Simulation summary

Task: estimate the B3LYP-D4/C-PCM with 12 explicit outer waters result for the aqueous [Au(C5H7O2)(OH)]⁻ ion (linear, singlet, ligand bound by 1 C; ligand, in any protonation state: acetylacetonate).
Answer: mean bond length from Au to the ligand's C 2.118 Å, mean bond length from Au to hydroxide 2.067 Å, number of hydrogen bonds donated to the outer waters 0.00 and number of hydrogen bonds accepted from the outer waters 7